{"formula": "elementary step MoO₃* + * → MoO₂* + O* on Mo(111)", "xc": "rev-vdW-DF2", "remark": "this method puts whole depositions too far uphill", "reaction energy (each species adsorbed separately) [eV]": 0.24}
{"formula": "amorphous SiO₂ surface bearing 4.1 OH groups per nm²", "case": "reaction [C2H3O2]* + Ru(cymene)(chd) → [C2H3O2]Ru(cymene)* + chd (Ru(cymene)(chd) = (1,3-cyclohexadiene)(p-cymene)ruthenium) at a full inhibitor layer of acetic acid (bound by AcOH + OH* → C2H3O2* + H2O; 3.4 per nm²), less one molecule per cell,, surface cell area 1.45 nm²", "xc": "HSE06-D3(BJ)//r2SCAN+rVV10", "remark": "not checked against measurements; one patch of a glass that a learned potential made; the slab has a lower form", "reaction energy (from the separated reactants to the separated products) [eV]": 1.78}
{"formula": "reaction Ru(MeCp)* → Ru(cyclo[C(CH2)CHCHCHCH])* + H* on Ru(0001)", "xc": "RPBE//rev-vdW-DF2", "remark": "this method puts whole depositions too far uphill", "reaction energy (each species adsorbed separately) [eV]": 0.47}
{"formula": "the reaction MoO(HCl)(NH)Cl* → MoO(NH)Cl* + HCl* on Mo/N-terminated β-Mo2N(001)", "xc": "r2SCAN+rVV10//rev-vdW-DF2", "remark": "this method puts whole depositions too far uphill", "reaction energy (each species adsorbed separately) [eV]": 0.03}
{"formula": "the reaction Si(CH3)2(CHCH2)* → Si(CH3)2* + CH2CH* on Al-terminated θ-CuAl2(001)", "xc": "rev-vdW-DF2", "remark": "not checked against measurements", "reaction energy (each species adsorbed separately) [eV]": -0.24}
{"formula": "the reaction CH3C(C)CH2* → CH3C(C)CH* + H* on Al-terminated γ-TiAl(110)", "xc": "RPBE//rev-vdW-DF2", "remark": "not checked against measurements", "reaction energy (each species adsorbed separately) [eV]": -0.23}
{"formula": "amorphous Al₂O₃ surface bearing 7.2 OH groups per nm²", "case": "reaction [C6H5S]* + MoO2Cl2 → Cl* + [C6H5S]MoO2Cl at a full inhibitor layer of benzenethiol (bound by PhSH + OH* → C6H5S* + H2O; 2.7 per nm²), surface cell area 1.11 nm²", "xc": "rev-vdW-DF2//r2SCAN+rVV10", "remark": "not checked against measurements; one patch of a glass that a learned potential made; the slab has a lower form", "reaction energy (from the separated reactants to the adsorbed products) [eV]": -1.26, "reaction energy (from the separated reactants to the separated products) [eV]": -0.21}
{"formula": "reaction of an adsorbed hydrogen atom with IrH* to yield H₂* and an adsorbed iridium atom on the Si-terminated IrSi(011) facet (unit cell with b < a < c)", "xc": "rev-vdW-DF2", "remark": "this method puts whole depositions too far uphill", "reaction energy (each species adsorbed separately) [eV]": 0.90}
{"formula": "otherwise clean (2×1)-Si(001) with a lone P atom right below the active site", "case": "reaction BH2* → BH* + H* (decomposition of an adsorbed fragment; the group's H moves to a surface Si atom that is three or more bonds from its site, and its B atom bonds to a surface Si atom that is two bonds from its site) at the two atoms of one dimer (Si-BH2 and Si-H), 2.36 nm² supercell", "xc": "r2SCAN+rVV10", "remark": "not checked against measurements; the surface rearranged as it relaxed", "reaction energy [eV]": 0.14, "reaction energy (to the product, at the best site found) [eV]": -0.47}
{"formula": "loss of one H atom from adsorbed CH₂NH₂ to the Al/Ni-terminated NiAl(110) surface, leaving CHNH₂* and H*", "xc": "optB88-vdW//rev-vdW-DF2", "remark": "not checked against measurements", "reaction energy (each species adsorbed separately) [eV]": 0.26}
{"formula": "Si(001)-(2×1):H with rebonded SB steps", "case": "reaction H* + H* → H2(g) (recombinative desorption) at the two atoms of the upper terrace's last dimer (Si-H and Si-H), 4.73 nm² supercell", "xc": "RPBE//r2SCAN+rVV10", "remark": "not checked against measurements; a bare dimer is flat rather than buckled in some state", "reaction energy (to the separated products) [eV]": 1.83, "reaction energy (to the adsorbed products, before desorption) [eV]": 1.81, "desorption energy of the gaseous product [eV]": 0.02}
{"formula": "AlN(0001) with θ(NH₂) = 0.75 and θ(NH₃) = 0.25 per top-layer Al atom", "case": "reaction N-H* + SiMe2(NMe2)2 → N-SiMe2(NMe2)* + HNMe2 (SiMe2(NMe2)2 = bis(dimethylamino)dimethylsilane), surface cell area 1.00 nm²", "xc": "optB88-vdW//r2SCAN+rVV10", "remark": "not checked against measurements; includes a surface proton's move; the polar slab has an unscreened field", "reaction energy (from the separated reactants to the adsorbed products) [eV]": 0.17, "reaction energy (from the separated reactants to the separated products) [eV]": 0.78, "desorption energy of the gaseous product [eV]": 0.61}
{"formula": "amorphous HfO₂ surface bearing 6.7 OH groups per nm²", "case": "reaction APTES → C9H22NO3Si* + H* (by N-H scission; APTES = (3-aminopropyl)triethoxysilane), surface cell area 1.19 nm²", "xc": "optB88-vdW//r2SCAN+rVV10", "remark": "not checked against measurements; one patch of a glass that a learned potential made", "reaction energy (from the separated reactants to the adsorbed products, with the surface annealed) [eV]": -1.27}
{"formula": "SiI₂OC(CH₃)(CHC(CH₃)(O))(ads) → SiIOC(CH₃)(CHC(CH₃)(O))(ads) + I(ads) on CoSi₂(111) (Si-terminated)", "xc": "optB88-vdW//rev-vdW-DF2", "remark": "not checked against measurements", "reaction energy (each species adsorbed separately) [eV]": -0.25}
{"formula": "Si(001)-2×1 with H background coverage around the reaction site and one As atom just beneath that site", "case": "reaction Cl* + H* → HCl(g) (recombinative desorption) at the two atoms of one dimer (Si-Cl and Si-H), 2.36 nm² supercell", "xc": "RPBE//r2SCAN+rVV10", "remark": "not checked against measurements", "reaction energy (to the adsorbed products, before desorption) [eV]": 1.69}
{"formula": "amorphous HfSiO4", "case": "reaction Si-O + H2 → Si-H + H-O of one molecule with one Si-O bond, at one 1.62 Å bond picked for a low transition state, with the attacked Si bonded to 4 O, and the leaving O to 1 Si and 2 Hf at angles of 98° and 155° to the bond", "xc": "PBE0-D3(BJ) on r2SCAN+rVV10 geometries", "remark": "the same calculation in r2SCAN+rVV10 missed its lab check on reaction energies; a learned potential made the glass; other bonds change too; the search is unsure in glasses with a metal; the attacked bond doesn't fully break", "reaction energy (from the free gas and the empty glass, negative if favourable) [eV]": 0.65}
{"formula": "O-covered TiN(111) (1 ML O in the sites the next N layer would occupy), 1/3 of the O carrying H", "case": "reaction O-H* + Mo(MeCp)(CO)2(NO) → O-Mo(CO)2(NO)* + MeCpH (Mo(MeCp)(CO)2(NO) = dicarbonyl(methylcyclopentadienyl)(nitrosyl)molybdenum), surface cell area 0.93 nm²", "xc": "rev-vdW-DF2//r2SCAN+rVV10", "remark": "not checked against measurements", "reaction energy (from the separated reactants to the separated products) [eV]": -0.17}
{"formula": "bare W(110)", "case": "reaction [C2H5O]* + Hf(MeCp)2Me(OMe) → Me* + [C2H5O]Hf(MeCp)2(OMe) (Hf(MeCp)2Me(OMe) = methoxo(methyl)bis(methylcyclopentadienyl)hafnium) at a full inhibitor layer of ethanol (bound by EtOH → C2H5O* + ½ H2; 6.7 per nm²), 1.48 nm² cell", "xc": "optB88-vdW//r2SCAN+rVV10", "remark": "not checked against measurements", "reaction energy (from the separated reactants to the adsorbed products) [eV]": -0.44}
{"formula": "CHNH_ads → HCN_ads + H_ads step on the Ru/Si-terminated surface of CsCl-type RuSi(110)", "xc": "optB88-vdW//rev-vdW-DF2", "remark": "not checked against measurements", "reaction energy (each species adsorbed separately) [eV]": 0.55}
{"formula": "clean GaN(112̄0) surface", "case": "reaction Zn (adatom) + Ga (top layer) → Zn (top layer) + Ga (adatom) (an adatom's exchange into the top layer), 1.14 nm² supercell", "xc": "RPBE//r2SCAN+rVV10", "remark": "not checked against measurements", "reaction energy [eV]": 0.26, "reaction energy (to the product, at the best site found) [eV]": 0.28}
{"formula": "Rh(211): BH₂OC(CF₃)(CHC(CF₃)(O))* -> BHOC(CF₃)(CHC(CF₃)(O))* + H*", "xc": "rev-vdW-DF2", "remark": "not checked against measurements", "reaction energy (each species adsorbed separately) [eV]": -0.32}
{"formula": "amidinate ligand loss Al(Me-amd)Cl₂* → AlCl₂* + Me-amd* on mixed Al/Rh-terminated RhAl(110)", "case": "Me-amd: N,N'-dimethylacetamidinate", "xc": "rev-vdW-DF2", "remark": "this method puts whole depositions too far uphill", "reaction energy (each species adsorbed separately) [eV]": 0.20}
{"formula": "otherwise H-covered Ge(001) with a (2×1) reconstruction", "case": "reaction Ge2H6(g) → GeH3* + GeH3* (dissociative adsorption) at the two atoms of one dimer (bare Ge and bare Ge), 2.56 nm² supercell", "xc": "HSE06-D3(BJ)//r2SCAN+rVV10", "remark": "not checked against measurements; other bonds change too; the product isn't quite the equation's", "reaction energy (from the separated reactants to the product) [eV]": -0.80}
{"formula": "bare Cu(111) slab", "case": "reaction Ru(tmm)(CO)3 → Ru(tmm)(CO)2* + CO* (Ru(tmm)(CO)3 = tricarbonyl(trimethylenemethane)ruthenium) at a full inhibitor layer of diethyl sulfide (bound by Et2S → C4H9S* + ½ H2; 2.7 per nm²), surface cell area 1.48 nm²", "xc": "optB88-vdW//r2SCAN+rVV10", "remark": "not checked against measurements; the inhibitors move aside, over an unknown barrier", "reaction energy (from the separated reactants to the adsorbed products) [eV]": 0.75}